{"compound": "orthorhombic TiGeO4", "space_group": "Cmmm", "method": "r2SCAN (on a learned potential's structures, which DFT didn't relax again where its forces were small, with any size correction from that potential's own relaxations)", "migration barrier for interstitial H along the easiest path [eV]": 0.748}
{"compound": "wolframite-type ScTaO4", "method": "r2SCAN (on a learned potential's structures, which DFT didn't relax again where its forces were small, with any size correction from that potential's own relaxations)", "migration barrier for interstitial H along the easiest path [eV]": 0.786}
{"compound": "tetragonal YVO4", "space_group": "I4_1/amd", "method": "r2SCAN (on a learned potential's structures, which DFT didn't relax again where its forces were small, with any size correction from that potential's own relaxations)", "migration barrier for interstitial H along the easiest path [eV]": 0.369}
{"compound": "pyrochlore Ho2Ge2O7", "method": "r2SCAN (on a learned potential's structures, which DFT didn't relax again where its forces were small, with any size correction from that potential's own relaxations)", "remark": "here with no correction for the supercell's size", "migration barrier for interstitial H along the easiest path [eV]": 0.712}
{"compound": "orthorhombic Sm2GeB2O8", "space_group": "Pbcn", "method": "r2SCAN (on a learned potential's structures, which DFT didn't relax again where its forces were small, with any size correction from that potential's own relaxations)", "migration barrier for interstitial H along the easiest path [eV]": 1.303}